Computed values

| Compound | Space group | System | Theory | Remark | Result |
|---|---|---|---|---|---|
| IrLi4O5 | I4/m | F replacing O (F_O) (next to 1 Ir and 5 Li), doped with 20% fluorine | DFT-r2SCAN | doubtful: the average over energy may be far from the value at the Fermi level itself, and can even change the other way | density of states N(E) averaged over approximately E_F ± 0.4 eV 0.465 states/eV per atom |
| B20 NiSi | - | Ga replacing Si (Ga_Si), doped with 25% gallium | optB88-vdW | - | density of states N(E) averaged over approximately E_F ± 0.4 eV 0.330 states/eV per atom |
| BiLa7N2Sb2 | I4/mmm | F replacing N (F_N), doped with 25% fluorine | r2SCAN+SOC | - | density of states N(E) averaged over approximately E_F ± 0.4 eV 0.847 states/eV per atom |
| Co12P7Zr2 | P-6 | Nb replacing Zr (Nb_Zr) (18-fold site), substituted fraction x = 1/4 | optPBE-vdW | - | density of states N(E) averaged over approximately E_F ± 0.4 eV 0.766 states/eV per atom; spin polarisation of the electronic states near the Fermi level -17.56 %; net magnetic moment of the simulation cell (spin only) 10.97 μB; maximum local spin moment 0.769 μB |